Calculations on N2H4 adsorbed on Mo(110) precovered with 2.7 CH2CHCH2 per nm² (1.12 nm² cell) with rev-vdW-DF2 yield a nearest-neighbour N_ads–Mo_surf distance of 2.29 Å, a maximum N–H bond distance in the adsorbate of 1.04 Å and a r(N–N) within the adsorbate of 1.46 Å.